According to r²SCAN+U, RbBe2UCl8 in R-3 has an average volume of rubidium atoms by Bader partitioning of 29.9 Å^3, an average volume of beryllium atoms by Bader partitioning of 1.8 Å^3, an average volume of uranium atoms by Bader partitioning of 22.1 Å^3 and an average volume of chlorine atoms by Bader partitioning of 32.5 Å^3.

At the r2SCAN meta-GGA level, Fe4 Ga1 Ta3 in R-3m shows an average volume of tantalum atoms by Bader partitioning of 14.1 Å^3, an average volume of iron atoms by Bader partitioning of 13.4 Å^3 and an average volume of gallium atoms by Bader partitioning of 13.7 Å^3.

At the r2SCAN meta-GGA level, Fe4 Mg1 V1 in F-43m shows an average volume of magnesium atoms by Bader partitioning of 5.5 Å^3, an average volume of vanadium atoms by Bader partitioning of 13.4 Å^3 and an average volume of iron atoms by Bader partitioning of 15.4 Å^3.

At the r²SCAN+U level, Ca4 Mn7 O24 Sr4 Ti1 in Cm shows an average volume of strontium atoms by Bader partitioning of 14.3 Å^3, an average volume of calcium atoms by Bader partitioning of 11.3 Å^3, an average volume of manganese atoms by Bader partitioning of 6.5 Å^3, an average volume of titanium atoms by Bader partitioning of 6.5 Å^3 and an average volume of oxygen atoms by Bader partitioning of 11.5 Å^3.

According to r2SCAN meta-GGA, Nb6FeIr in Pm-3 has an average volume of niobium atoms by Bader partitioning of 15.8 Å^3, an average volume of iron atoms by Bader partitioning of 16.6 Å^3 and an average volume of iridium atoms by Bader partitioning of 23.6 Å^3.

According to r2SCAN meta-GGA, Ge2 La4 N1 in Cmce has an average volume of lanthanum atoms by Bader partitioning of 24.7 Å^3, an average volume of germanium atoms by Bader partitioning of 39.9 Å^3 and an average volume of nitrogen atoms by Bader partitioning of 15.3 Å^3.

According to r2SCAN meta-GGA, Ca1 Ir1 Sr2 in Pnma has an average volume of strontium atoms by Bader partitioning of 25.7 Å^3, an average volume of calcium atoms by Bader partitioning of 25.7 Å^3 and an average volume of iridium atoms by Bader partitioning of 57.4 Å^3.

According to r²SCAN+rVV10, Ba3Al2Sb4 in Pnma has an average volume of barium atoms by Bader partitioning of 30.1 Å^3, an average volume of aluminum atoms by Bader partitioning of 10.7 Å^3 and an average volume of antimony atoms by Bader partitioning of 49.8 Å^3.